Simulation summary

- interstitial H near the interface of monoclinic HfO2(001) on amorphous SiO2, 1.5 Å into the amorphous SiO2 from interface 1, bonded to 1 O at charge +1, bonded to 1 Hf + 1 Si at charge -1: hybrid DFT (HSE06) (remark: one site in one model; a metastable level; the H stays a proton, with its electrons on the stack's own atoms; this method missed its lab check; includes rebonding) vertical level above the valence band of monoclinic HfO2, charge -1 to 0 0.26 eV, reorganisation energy released in charge state 0 after vertical charge transition from -1 2.56 eV, ΔQ = (Σ mi ΔR_i²)^½ between charge states 0 and -1 7.7 amu^½ Å